Ca2IrP2 (C2/m) / HSE06 / calculated bandgap energy 0.0 eV
Rb3ScAs2O8 (P-3m1) / r²SCAN / calculated bandgap energy 4.6 eV
lithium cerium silver selenide Li3Ce2AgSe6 (C2/m) / HSE06 / calculated bandgap energy 1.4 eV
Y4Ge2C (Cmce) / HSE06 / calculated bandgap energy 0.0 eV
paradamite (Zn2AsO5H) / HSE06 / calculated bandgap energy 4.5 eV
CaSc3Al8 intermetallic (P3m1) / r²SCAN / calculated bandgap energy 0.0 eV
MgV2O6 (Amm2) / HSE06 / calculated bandgap energy 3.7 eV
Ca3Zr2SnN6 (C2/m) / r²SCAN / calculated bandgap energy 1.4 eV
K3NaU2S6 (C2/m) / HSE06 / calculated bandgap energy 2.4 eV
Hf2ZrFe2Pd2As4 (Pm) / HSE06 / calculated bandgap energy 0.0 eV
niobium palladium telluride Nb2PdTe5 (C2/m) / HSE06 / calculated bandgap energy 0.0 eV
silver magnesium gallium selenide AgMgGaSe3 (Cm) / GW (G0W0 from r2SCAN) / calculated bandgap energy 1.6 eV
Ba2PdPt3Al4 intermetallic (P-4m2) / r²SCAN / calculated bandgap energy 0.0 eV
LuSc3(BO3)4 (P-1) / HSE06 / calculated bandgap energy 6.3 eV
BaAgAl (P21/c) / r²SCAN / calculated bandgap energy 0.0 eV
SrCu2Zn9 intermetallic (I4_1/amd) / r²SCAN / calculated bandgap energy 0.0 eV